DFT results

Q: What does PBEsol ΔSCF on r2SCAN geometries give for a Hf atom (bonded to 1 H at 1.95 Å, 5 O at 2.01 to 2.50 Å and 1 N at 2.52 Å; bonded to the added H; 2.6 Å into the monoclinic HfO2(010) from the electrode's outer plane) at H on O's site (1.8 Å into the monoclinic HfO2(010) from the electrode's outer plane) in a stack of monoclinic HfO2(010) between TiN(001) electrodes (remark: atoms' shifts narrowly missed their lab check; one small model of the interface; the stack has a lower, rebuilt form; a final state screened by an electron from the metal, up to 1 eV under the poorly screened one; the oxide's binding energies are probably too high)?
A: The Fermi-referenced Hf 4f binding energy of the solid minus the vacuum-referenced value for HfF4 gas is -8.15 eV.

Q: What does PBEsol ΔSCF on r2SCAN geometries give for a Hf atom (bonded to 5 O at 2.03 to 2.35 Å and 1 Al at 3.03 Å; bonded to the added O; 2.6 Å into the monoclinic HfO2(001) from the electrode's outer plane) at interstitial O (2.1 Å into the monoclinic HfO2(001) from the electrode's outer plane) in a stack of metal-insulator-metal stack (monoclinic HfO2(001), Ti3AlC(001) electrodes) (remark: atoms' shifts narrowly missed their lab check; one small model of the interface; includes a wider rearrangement of the stack; the stack's own moments are left out; a final state screened by an electron from the metal, up to 1 eV under the poorly screened one; the oxide's binding energies are probably too high)?
A: The Fermi-referenced Hf 4f binding energy of the solid minus the vacuum-referenced value for HfF4 gas is -8.78 eV.